Calculated properties

At the PET-MAD-S 1.6 (machine-learned potential) level, AgLi2AsTe4 [I-42m] shows an elastic stiffness constant C44 of 5.84 GPa, a ν (Hill average) of 0.386, an aggregate compressional wave velocity V_P of 2.775 km s⁻¹, a transverse elastic wave velocity in the polycrystal of 1.196 km s⁻¹ and a Debye characteristic temperature from elastic data of 129.5 K.

According to SevenNet-0 (machine-learned potential), RuAl2B2 [P4/mbm] has an elastic stiffness constant C44 of 74.49 GPa, a ν (Hill average) of 0.320, an aggregate compressional wave velocity V_P of 7.728 km s⁻¹, a transverse elastic wave velocity in the polycrystal of 3.977 km s⁻¹ and a Debye characteristic temperature from elastic data of 609.4 K.